According to PBEsol, the band of the Zn-C stretch of CH2 bonded to C and Zn (one mode per cell) at the reacting site before the step ZnEt* → Zn* + Et* (earlier: ZnEt2 dissociates at its bond to Et) on bare Ru(0001) (1.0 nm² cell) has a mean length of the stretching bonds of 1.957 Å.
According to PBEsol, the band of the O-H stretch of weakly hydrogen-bonded OH bonded to Si (one mode per cell) at the reacting site after the step O-HfCl3* + Me2NNH2 → O-HfCl2(NHNMe2)* + HCl (earlier: HfCl4 binds at O-H and loses Cl as HCl) on hydroxylated (101) face of α-cristobalite SiO2 with 4.9 OH nm⁻² present as single silanols (1.6 nm² per periodic cell) (remark: the product may have lower forms) has a mean length of the stretching bonds of 0.975 Å.
According to PBEsol, the band of the antisymmetric N-H stretch of weakly hydrogen-bonded NH2 bonded to Si (3 modes per cell) at the reacting site before the step N-H* + Mo(NtBu)2(NMe2)2 → N-Mo(NtBu)2(NMe2)* + HNMe2 on β-Si3N4(0001) (NH2: 6.0 nm⁻², NH: 6.0 nm⁻²) (1.5 nm² per periodic cell) has a mean length of the stretching bonds of 1.023 Å.
At the rev-vdW-DF2 level, the band of the O-H stretch of hydrogen-bonded OH bonded to Hf (one mode per cell) at the reacting site before the step O-H* + MoO2Cl2 → O-MoO2Cl* + HCl on amorphous HfO2 surface carrying 6.7 × 10¹⁴ OH/cm² (1.2 nm² per periodic cell) (remark: one small patch, and a learned potential made the glass) shows a mean length of the stretching bonds of 0.981 Å.
At the PBEsol level, the band of the symmetric C-H stretch of CH3 bonded to Si (2 modes per cell) at the reacting site after the step SiMe3* → SiMe2* + Me* (earlier: SiMe3(NMe2) dissociates at its bond to NMe2) on clean Ir(111) surface (1.0 nm² per periodic cell) (remark: the product may have lower forms) shows a mean length of the stretching bonds of 1.106 Å.
According to rev-vdW-DF2, the band of the antisymmetric C-H stretch of CH3 bonded to Si (the higher in wavenumber of 2 such; one mode per cell) at the reacting site after the step SiMe3(NMe2) → SiMe3* + NMe2* on bare hexagonal La2O3(0001) (1.2 nm² cell) (remark: the product may have lower forms) has a mean length of the stretching bonds of 1.100 Å.
According to r2SCAN+rVV10, the band of the O-H stretch of weakly hydrogen-bonded OH bonded to Ga (one mode per cell) at the reacting site after the step O-H* + SiMe3(NMe2) → O-SiMe3* + HNMe2 on GaAs(110), with one OH on each top Ga and one H on each top As (1.4 nm² cell) (remark: the product may have lower forms) has a mean length of the stretching bonds of 0.963 Å, a Cartesian force constant between the bond's two atoms (along the bond) of 49.1 eV/Å² and a hydrogen-bond length from H to C of 2.58 Å.
At the rev-vdW-DF2 level, the band of the O-H stretch of OH bonded to Al (the lower in wavenumber of 2 such; one mode per cell) at the reacting site before the step O-H* + HfCl4 → O-HfCl3* + HCl on amorphous Al2O3 surface carrying 7.2 × 10¹⁴ OH/cm² (1.1 nm² per periodic cell) (remark: one small patch, and a learned potential made the glass; other bonds also changed, which the equation doesn't show) shows a mean length of the stretching bonds of 0.969 Å.
According to r2SCAN+rVV10, the band of the Si-C stretch of CH3 bonded to Si (mixed with the rock of CH3 bonded to Si; 2 modes per cell) at the reacting site after the step O-H* + O-SiMe2(NMe2)* → (O)2SiMe2* + HNMe2 (earlier: SiMe2(NMe2)2 binds at O-H and loses NMe2 as HNMe2) on amorphous InGaZnO4 surface carrying 6.9 × 10¹⁴ OH/cm² (1.2 nm² per periodic cell) (remark: one small patch, and a learned potential made the glass; the product may have lower forms) has a mean length of the stretching bonds of 1.869 Å, a Cartesian force constant between the bond's two atoms (along the bond) of 14.4 eV/Å² and a share of the named motion in the band of 62 %.
According to r2SCAN+rVV10, the band of the symmetric C-H stretch of CH3 bonded to Si (3 modes per cell) at the reacting site after the step S-H* + SiMe3(NMe2) → S-SiMe3* + HNMe2 on zinc-blende ZnS(110) with 1 ML of H2S (one per surface Zn), one-third dissociated into SH and H (1.2 nm² per periodic cell) (remark: the product may have lower forms) has a mean length of the stretching bonds of 1.094 Å and a Cartesian force constant between the bond's two atoms (along the bond) of 30.1 eV/Å².
At the r2SCAN+rVV10 level, the band of the Ge-P stretch of PH2 bonded to Ge (one mode per cell) at the reacting site after the step PH3(g) → PH2* + H* (at two bonded surface atoms (bare Ge and bare Ge)) on Si(110) covered with hydrogen except at the reacting site (1.3 nm² per periodic cell) (remark: the product may have lower forms) shows a mean length of the stretching bonds of 2.347 Å and a Cartesian force constant between the bond's two atoms (along the bond) of 8.0 eV/Å².
At the r2SCAN+rVV10 level, the band of the symmetric Hf-O stretch of O bonded to Hf and two Zr (mixed with the skeletal bend at Zr bonded to seven O; one mode per cell) at the reacting site after the step HfCl3* → HfCl2* + Cl* (earlier: HfCl4 dissociates at its bond to Cl) on clean monoclinic ZrO2(-111) surface (1.3 nm² per periodic cell) (remark: the product may have lower forms) shows a mean length of the stretching bonds of 2.003 Å, a Cartesian force constant between the bond's two atoms (along the bond) of 12.8 eV/Å² and a share of the named motion in the band of 46 %.